Within vdW-DF3-opt1, Ni₆GaAl₅ [Cmmm, No. 65] is found to have a computed energy gap of 0.00 eV. TaNbSn₄ [I422, No. 97] ((110) plane strained biaxially by +4.5%, remaining dimensions unchanged) was studied in HSE12s, where its computed energy gap equals 0.00 eV.